DFT results

Compound & Theory & C-H distance in the transition state (breaking bond) [Å] & Magnitude of the transition state's imaginary frequency (rigid slab) [cm-1] & Net Bader charge on the adsorbate in the transition state [e] & Zero-point correction to the forward barrier [eV] \\
\hline
H loss from cyclo[CH(O)CH2CH2CHCHCH]* to the surface, giving cyclo[CH(O)CH2CHCHCHCH]* + H*, on Ru(10-15) & rev-vdW-DF2 & 1.46 & 696 & -0.80 & -0.14 \\
CH2C(CH)CH2(ads) → CH2C(C)CH2(ads) + H(ads) on the Mo(111) surface & rev-vdW-DF2 & 1.35 & 206 & -1.55 & -0.16 \\